[GGA-PBEsol] Lu4Te3SO3 in C2: refractive index at 193 nm = 2.008, extinction coefficient at 193 nm = 2.000
[r²SCAN+rVV10] rhombohedral Ga2NAs(11-20) in R3m, 7.2 Å film: electron affinity = 4.40 eV
[r²SCAN+D3(BJ)] monoclinic SnPt2STe2Se3 in Cm: volume = 24.7 Å³/atom
[HSE] K2CoS2 in Ibam, Rb substituting for K, 1 in 12 (remark: not the ground state): lattice constant a = 6.800 Å, lattice constant b = 12.68 Å, lattice constant c = 6.197 Å, mean distance from the doped site to its 10 nearest neighbours = 3.476 Å, change in volume per atom = 0.852 %
[MACE-MPA-0 (machine-learned potential)] triclinic Lu3InS2O4 in P1: formation energy = -2.64 eV/atom
[HSE] tetragonal GeSc2Te4(100) in I-4m2, 5.8 Å film: calculated smallest direct gap = 1.663 eV
[N12-SX] trigonal ZrSnPt2S8 (zirconium tin platinum sulfide) in P-3m1, neutral Sn_{S} center (site 2 of 4), 36-atom cell: net spin moment of the cell = 0.000 μB, largest spin moment on one atom = 0.000 μB
[AM05] rhombohedral intermetallic RuPtAl4(11-20) in R-3m, 4.1 Å film (remark: doubtful: it includes the strain energy of another functional's geometry): surface energy = 1.62 J/m2
[HSE] MgNiSi in I4/mmm, neutral Ni vacancy, 30-atom cell, from the pure elements (remark: doubtful: it includes the strain energy of another functional's geometry): formation energy = 1.28 eV
[GGA-PBEsol] cubic Cs2TaBr6 (cesium tantalum bromide) in Fm-3m, neutral V_{Cs} center, 36-atom cell: density of states within about 0.4 eV of the Fermi level = 0.750 states/eV per atom
[r²SCAN] monoclinic MgAg2MnO4 (magnesium silver manganese oxide) in P2/m, neutral Ag_{Mn} center, 32-atom cell: net spin moment of the cell = 9.934 μB, largest spin moment on one atom = 2.867 μB
[PET-OMat-S (machine-learned potential)] tetragonal intermetallic Mg5In4Al(101) in P4/mmm, 9.4 Å film: surface energy = 0.59 J/m2